Q: What does HSE06 ΔSCF on r2SCAN geometries give for a Ga atom (neighbours O at 1.79, 1.79, 1.88 and 1.95 Å; nearest metal Ga at 2.62 Å; 2.44 Å from the defect) at an O vacancy (charge +2; the missing O was bonded to 2 Ga and 1 Zn; nearest metals Zn at 2.1 Å, Ga at 2.4 Å, Ga at 2.6 Å, Ga at 2.9 Å and Ga at 3.2 Å) in non-crystalline Ga-Zn oxide of metal composition Ga:Zn = 5:1 (remark: not checked against measurements; a learned potential made the glass; without the cell's charged background, about 0.2 eV higher per unit of positive charge)?
A: The Ga 2p binding energy relative to the average for gallium in the defect-free film is 0.66 eV.

Q: What does HSE06 ΔSCF on r2SCAN geometries give for a Ga atom (neighbours O at 1.82, 1.84, 1.89 and 1.91 Å; nearest metal Ga at 2.95 Å) in amorphous In-Ga oxide (In:Ga = 1:5) (defect-free, quenched sample 5) (remark: not checked against measurements; a learned potential made the glass)?
A: The Ga 2p binding energy relative to the average for gallium in the defect-free film is 0.08 eV.

Task: estimate the LAK ΔSCF on r2SCAN geometries result for a Ga atom (neighbours O at 1.82, 1.83 and 1.87 Å; H at 1.64 Å; nearest metal Ga at 3.11 Å; 1.64 Å from the defect) at an O vacancy holding two H (charge 0; as two H on metals; the missing O was bonded to 3 In and 1 Ga; nearest metals Ga at 1.9 Å, In at 2.3 Å, In at 2.4 Å, In at 2.8 Å and Zn at 3.3 Å) in amorphous InGaZnO4 of low density (5.53 g/cm³) (remark: not checked against measurements; a learned potential made the glass; includes a lasting rearrangement of the glass).
Answer: Ga 2p binding energy relative to the average for gallium in the defect-free film -0.12 eV

Q: What does PBEsol ΔSCF on HSE06 geometries give for a Ga atom (bonded to 3 N at 1.94 Å; 2.0 Å from the defect's centre; 1.0 Å into the Al0.25Ga0.75N from the interface at the N face (000-1) of GaN) at an N vacancy (charge +1; 1.6 Å into the Al0.25Ga0.75N from the interface at the N face (000-1) of GaN) in a stack of pseudomorphic Al0.25Ga0.75N on GaN(0001) (remark: atoms' shifts narrowly missed their lab check; one small model of the interface; the alloy is an ordered stand-in)?
A: The Ga 2p CLS vs. the same atom with the defect absent is 0.47 eV, the initial-state contribution to the Ga 2p core-level shift relative to the same atom without the defect is 0.87 eV and the final-state contribution to the Ga 2p core-level shift relative to the same atom without the defect is -0.40 eV.

Q: What does r2SCAN ΔSCF give for a Ga atom (neighbours O at 1.79, 1.83 and 1.83 Å; H at 1.76 Å; nearest metal Ga at 3.16 Å; 1.76 Å from the defect) at an O vacancy holding one H (charge +1; as H on metal; the missing O was bonded to 3 Ga; nearest metals Ga at 1.8 Å, Ga at 2.0 Å, Ga at 2.5 Å, Ga at 3.4 Å and In at 3.6 Å) in non-crystalline In–Ga–Zn oxide with [In]:[Ga]:[Zn] = 1:4:1 (remark: not checked against measurements; a learned potential made the glass; without the cell's charged background, about 0.2 eV higher per unit of positive charge)?
A: The Ga 2p binding energy relative to the average for gallium in the defect-free film is 0.33 eV.

Q: What does LAK ΔSCF on r2SCAN geometries give for a Ga atom (neighbours O at 1.82, 1.86 and 1.94 Å; H at 1.66 Å; nearest metal In at 3.16 Å; 1.66 Å from the defect) at an O vacancy holding one H (charge +1; as H on metal; the missing O was bonded to 2 In and 1 Ga; nearest metals Ga at 1.9 Å, In at 2.1 Å, In at 2.4 Å, Ga at 3.0 Å and In at 3.1 Å) in non-crystalline In-Ga oxide of metal composition In:Ga = 2:1 (remark: not checked against measurements; a learned potential made the glass; without the cell's charged background, about 0.2 eV higher per unit of positive charge)?
A: The Ga 2p binding energy relative to the average for gallium in the defect-free film is 0.40 eV.

Q: What does r2SCAN ΔSCF on HSE06 geometries give for a Ga atom (bonded to 3 N at 1.97 to 2.07 Å and 1 Ga at 2.65 Å; 1.9 Å from the defect's centre; 4.5 Å into the GaN from the interface) (the higher in binding energy of 2 such) at an N vacancy (charge -1; 3.4 Å into the GaN from the interface) in a stack of SiO2/GaN(1-100) stack (remark: atoms' shifts narrowly missed their lab check; one small model of the interface)?
A: The Ga 2p CLS vs. the same atom with the defect absent is -0.94 eV.

Q: What does HSE06 ΔSCF on r2SCAN geometries give for a Ga atom (with a share of the trapped electrons; neighbours O at 1.82 and 1.89 Å; nearest metal Ga at 2.43 Å; 1.2 Å from the defect) at an O vacancy (charge 0; the missing O was bonded to 2 Ga and 1 Zn; nearest metals Ga at 1.2 Å, Ga at 1.7 Å, Zn at 2.7 Å, Ga at 3.1 Å and Zn at 3.3 Å) in non-crystalline Ga-Zn oxide of metal composition Ga:Zn = 1:1 (remark: not checked against measurements; a learned potential made the glass)?
A: The Ga 2p binding energy relative to the average for gallium in the defect-free film is 0.16 eV.

Task: estimate the r2SCAN ΔSCF result for the nearest metal to an H on metal at an O vacancy holding one H (charge +1) in Ga2O3 with an amorphous structure (remark: not checked against measurements; a learned potential made the glass; without the cell's charged background, about 0.2 eV higher per unit of positive charge; some sites include a lasting rearrangement of the glass).
Answer: Ga 2p XPS binding-energy shift from the element's average in the defect-free film (mean over 24 Ga-occupied sites) 0.16 eV, Ga 2p CLS (min. of 24 Ga sites, site BE minus average Ga BE in the defect-free film) -0.32 eV, Ga 2p BE shift vs. the defect-free film's Ga mean (highest of 24 sites occupied by Ga) 0.62 eV, average Ga 2p BE shift for the 14 sites with 3 O and 1 H nearest neighbors (vs. the Ga mean in the defect-free film) 0.12 eV and average Ga 2p BE shift for the 10 sites with 4 O and 1 H nearest neighbors (vs. the Ga mean in the defect-free film) 0.21 eV

Q: What does HSE06 ΔSCF on r2SCAN geometries give for a Ga atom (with a share of the trapped electrons; neighbours O at 1.85, 1.93 and 2.05 Å; nearest metal Zn at 2.54 Å; 1.77 Å from the defect) at an O vacancy holding one H (charge -1; as H on metal; the missing O was bonded to 2 Ga and 2 Zn; nearest metals Ga at 1.8 Å, Zn at 2.1 Å, Zn at 2.1 Å, Ga at 2.4 Å and Ga at 3.3 Å) in non-crystalline Ga-Zn oxide of metal composition Ga:Zn = 2:1 (remark: not checked against measurements; a learned potential made the glass; metals trap two of the electrons; includes a lasting rearrangement of the glass; without the cell's charged background, about 0.2 eV higher per unit of positive charge)?
A: The Ga 2p binding energy relative to the average for gallium in the defect-free film is -0.78 eV.

Q: What does PBEsol ΔSCF on HSE06 geometries give for a Ga atom (bonded to 5 O at 1.85 to 2.09 Å; 2.2 Å from the defect's centre; 3.2 Å into the amorphous InGaZnO4 from the interface) at interstitial H (charge +1; 1.0 Å into the amorphous InGaZnO4 from the interface) in a stack of bilayer of a-HfO2 on top of a-InGaZnO4 (remark: atoms' shifts narrowly missed their lab check; one small model of the interface)?
A: The Ga 2p CLS vs. the same atom with the defect absent is 0.62 eV, the initial-state contribution to the Ga 2p core-level shift relative to the same atom without the defect is 0.61 eV and the final-state contribution to the Ga 2p core-level shift relative to the same atom without the defect is 0.01 eV.

Q: What does r2SCAN ΔSCF give for the Cd_Ga-N_P associate in cubic gallium(III) phosphide (charge -1, atom: Ga with 1 N at 1.99 Å and 3 P at 2.39 to 2.42 Å, 2.0 Å from the defect) (remark: such values missed their lab check, which had only other elements; one k-point can split like atoms by about 0.3 eV)?
A: The Ga 2p core-level shift relative to the perfect crystal is -0.15 eV, the initial-state Ga 2p binding-energy shift with respect to the pristine crystal is -0.30 eV and the final-state contribution to the Ga 2p core-level shift relative to the perfect crystal is 0.15 eV.

Task: estimate the HSE06 ΔSCF on r2SCAN geometries result for a Ga atom (neighbours O at 1.82, 1.84 and 1.90 Å; H at 1.60 Å; nearest metal Ga at 3.06 Å; 1.6 Å from the defect) at an O vacancy holding one H (charge -1; as H on metal; the missing O was bonded to 2 In and 1 Ga; nearest metals In at 2.0 Å, In at 2.1 Å, Ga at 2.1 Å, Zn at 2.7 Å and Zn at 3.2 Å) in non-crystalline In–Ga–Zn oxide with [In]:[Ga]:[Zn] = 2:1:1 (remark: not checked against measurements; a learned potential made the glass; it may ionize in a larger cell; metals trap two of the electrons, and in HSE06 such forms are almost never as stable as charge +1; without the cell's charged background, about 0.2 eV higher per unit of positive charge).
Answer: Ga 2p binding energy relative to the average for gallium in the defect-free film -0.32 eV

Task: estimate the r2SCAN ΔSCF result for a Ga atom (with a share of the trapped electrons; neighbours O at 1.89, 1.93 and 1.94 Å; nearest metal Zn at 2.68 Å; 1.66 Å from the defect) at an O vacancy holding one H (charge -1; as H on metal; the missing O was bonded to 1 In, 1 Ga and 2 Zn; nearest metals Ga at 1.7 Å, Zn at 1.9 Å, Zn at 1.9 Å, In at 2.6 Å and Ga at 3.2 Å) in non-crystalline In–Ga–Zn oxide with [In]:[Ga]:[Zn] = 4:2:3 (remark: not checked against measurements; a learned potential made the glass; metals trap two of the electrons, and in HSE06 such forms are almost never as stable as charge +1; without the cell's charged background, about 0.2 eV higher per unit of positive charge).
Answer: Ga 2p binding energy relative to the average for gallium in the defect-free film -0.21 eV

Task: estimate the LAK ΔSCF on r2SCAN geometries result for a Ga atom (neighbours O at 1.82, 1.87, 1.88, 1.93 and 2.21 Å; nearest metal Ga at 2.97 Å; 2.5 Å from the defect) at interstitial H (charge +1; as a hydroxyl; nearest metals In at 2.5 Å, Ga at 2.5 Å, In at 2.6 Å, In at 2.7 Å and Zn at 2.8 Å) in non-crystalline In–Ga–Zn oxide with [In]:[Ga]:[Zn] = 3:1:2 (remark: not checked against measurements; a learned potential made the glass; without the cell's charged background, about 0.2 eV higher per unit of positive charge).
Answer: Ga 2p binding energy relative to the average for gallium in the defect-free film -0.19 eV

Task: estimate the HSE06 ΔSCF on r2SCAN geometries result for Ga on Hf's site next to La on Hf's site in HfZrO4 (space group Pc) (polar orthorhombic phase, Hf and Zr in alternate (001) planes, charge -2, atom: Ga with 5 O at 1.91 to 2.29 Å, part of the defect) (remark: such values missed their lab check, which had only other elements).
Answer: Ga 2p binding energy minus that of gallium substituting for hafnium in charge state -1 -0.08 eV

Task: estimate the LAK ΔSCF on r2SCAN geometries result for a Ga atom (neighbours O at 1.82, 1.83, 1.88 and 1.90 Å; nearest metal Ga at 2.84 Å; 2.56 Å from the defect) at interstitial H (charge +1; as a hydroxyl; nearest metals Ga at 2.4 Å, Ga at 2.5 Å, Ga at 2.5 Å, Ga at 2.6 Å and In at 3.2 Å) in amorphous In-Ga oxide (In:Ga = 1:1) (remark: not checked against measurements; a learned potential made the glass; without the cell's charged background, about 0.2 eV higher per unit of positive charge).
Answer: Ga 2p binding energy relative to the average for gallium in the defect-free film 0.17 eV

Q: What does HSE06 ΔSCF on r2SCAN geometries give for a Ga atom (with a share of the trapped electrons; neighbours O at 1.89, 1.90 and 1.90 Å; nearest metal Zn at 2.42 Å; 1.62 Å from the defect) at an O vacancy (charge 0; the missing O was bonded to 1 Ga and 3 Zn; nearest metals Zn at 1.6 Å, Ga at 1.6 Å, Zn at 2.4 Å, Zn at 2.4 Å and Ga at 3.2 Å) in non-crystalline Ga-Zn oxide of metal composition Ga:Zn = 1:5 (remark: not checked against measurements; a learned potential made the glass)?
A: The Ga 2p binding energy relative to the average for gallium in the defect-free film is -0.37 eV.

Task: estimate the HSE06 ΔSCF on r2SCAN geometries result for the nearest metal to an H on metal at interstitial H (charge -1) in non-crystalline In–Ga–Zn oxide with [In]:[Ga]:[Zn] = 2:3:1 (remark: not checked against measurements; a learned potential made the glass; without the cell's charged background, about 0.2 eV higher per unit of positive charge; most sites include a lasting rearrangement of the glass; most sites probably have a lower form).
Answer: Ga 2p XPS binding-energy shift from the element's average in the defect-free film (mean over 15 Ga-occupied sites) -0.22 eV, Ga 2p CLS (min. of 15 Ga sites, site BE minus average Ga BE in the defect-free film) -0.90 eV, Ga 2p BE shift vs. the defect-free film's Ga mean (highest of 15 sites occupied by Ga) 0.12 eV, average Ga 2p BE shift for the 7 sites with 3 O and 1 H nearest neighbors (vs. the Ga mean in the defect-free film) -0.19 eV and average Ga 2p BE shift for the 6 sites with 4 O and 1 H nearest neighbors (vs. the Ga mean in the defect-free film) -0.13 eV

Task: estimate the r2SCAN ΔSCF result for the Cl_C-Ga_Si associate in 4H-silicon carbide (4H polytype, charge -2, on the C site with 4 Si at 1.88 to 1.90 Å and the Si site with 4 C at 1.88 to 1.89 Å, atom: Ga with 3 C at 1.94 Å and 1 Cl at 2.30 Å, part of the defect) (remark: such values missed their lab check, which had only other elements).
Answer: Ga 2p binding energy minus that of gallium substituting for silicon in charge state -1 0.70 eV, initial-state component of the Ga 2p XPS chemical shift, referenced to gallium substituting for silicon in the -1 charge state 0.68 eV and final-state contribution to the Ga 2p core-level shift relative to Ga on the Si site in charge state -1 0.02 eV

Task: estimate the PBEsol ΔSCF on HSE06 geometries result for a Ga atom (bonded to 4 O at 1.80 to 1.94 Å; 3.7 Å from the defect's centre; 1.1 Å into the amorphous In3GaZn2O8 from the interface) at an O vacancy with added 2 H (charge +4; 0.3 Å into the amorphous In3GaZn2O8 from the interface) in a stack of bilayer of a-HfO2 on top of a-In3GaZn2O8 (remark: atoms' shifts narrowly missed their lab check; one small model of the interface; includes a wider rearrangement of the stack; the passivant doesn't stay bonded at the defect).
Answer: Ga 2p CLS vs. the same atom with the defect absent 0.75 eV, initial-state contribution to the Ga 2p core-level shift relative to the same atom without the defect 0.80 eV and final-state contribution to the Ga 2p core-level shift relative to the same atom without the defect -0.05 eV

Task: estimate the HSE06 ΔSCF result for a Ga atom (bonded to 4 O at 1.82 to 1.89 Å; 3.7 Å from the defect's centre; 1.5 Å into the amorphous InGaZnO4 from the interface) at C on O's site with added F (charge +5; 4.4 Å into the amorphous InGaZnO4 from the interface) in a stack of amorphous SiO2 on amorphous InGaZnO4 (model 2) (remark: atoms' shifts narrowly missed their lab check; one small model of the interface; includes a wider rearrangement of the stack; an unsure alignment; atoms move off their sites).
Answer: Ga 2p BE shift (reference: mean peak position inside the amorphous InGaZnO4, defect absent) 1.58 eV

Q: What does HSE06 ΔSCF on r2SCAN geometries give for a Ga atom (neighbours O at 1.87, 1.91 and 1.93 Å; H at 1.55 Å; nearest metal In at 3.04 Å; 1.55 Å from the defect) at an O vacancy holding one H (charge -1; as H on metal; the missing O was bonded to 2 In and 1 Ga; nearest metals In at 1.6 Å, In at 2.1 Å, Ga at 2.4 Å, Zn at 3.6 Å and In at 3.9 Å) in amorphous In-Ga-Zn oxide (In:Ga:Zn = 10:1:1) (remark: not checked against measurements; a learned potential made the glass; it may ionize in a larger cell; metals trap two of the electrons, and in HSE06 such forms are almost never as stable as charge +1; without the cell's charged background, about 0.2 eV higher per unit of positive charge)?
A: The Ga 2p binding energy relative to the average for gallium in the defect-free film is 0.27 eV.

Task: estimate the HSE06 ΔSCF on r2SCAN geometries result for a random atom in amorphous In-Ga-Zn oxide (In:Ga:Zn = 1:3:6) (defect-free) (remark: not checked against measurements; a learned potential made the glass).
Answer: Ga 2p BE shift vs. the defect-free film's Ga mean (average of 16 sites) 0.00 eV, Ga 2p core-level binding energy shift relative to the Ga average in the defect-free film (minimum over 16 sites) -0.37 eV, Ga 2p BE shift vs. the defect-free film's Ga mean (highest of 16 sites) 0.41 eV, 1σ spread of the Ga 2p core-level binding-energy shift over 16 sites 0.23 eV, Ga 2p core-level shift (CLS) averaged over the 13 sites with 4 O as bonded neighbours and referenced to the mean Ga binding energy in the defect-free film 0.03 eV and Ga 2p core-level shift (CLS) averaged over the 3 sites with 5 O as bonded neighbours and referenced to the mean Ga binding energy in the defect-free film -0.16 eV